First-principles data

Q: What does DFT-r2SCAN give for tetragonal InLiO2?
A: The formation energy is -1.95 eV/atom.